First-principles data

formula & case & functional & remark & result \\
\hline
interstitial O near the a-ZrO$_2$/a-Al$_2$O$_3$ interface & in a-ZrO$_2$, 4.4 Å from interface 2, nearest neighbours 2 O + 1 Zr (q = +2) and 3 Zr (q = -2) & HSE & one site in one model; includes a wider rearrangement of the stack; the defect moves or rebonds away from this site; its depth differs with its charge; this method missed its lab check & (0/-2) charge transition level above the VBM of amorphous ZrO$_2$ 1.81 eV; (0/-2) charge transition level below the CBM of amorphous ZrO$_2$ 3.25 eV; (0/-2) charge transition level above the VBM of amorphous Al$_2$O$_3$ 1.43 eV; (0/-2) charge transition level below the CBM of amorphous Al$_2$O$_3$ 4.01 eV \\
a-ZrO$_2$/a-SiO$_2$ interface with a nearby oxygen vacancy & 5.6 Å from interface 2 in a-SiO$_2$, coordinated by 2 Si & TASK & one site in one model; a metastable level in HSE06; includes a wider rearrangement of the stack; the same calculation in HSE06 missed its lab check & (+1/0) charge transition level above the VBM of amorphous ZrO$_2$ 2.18 eV \\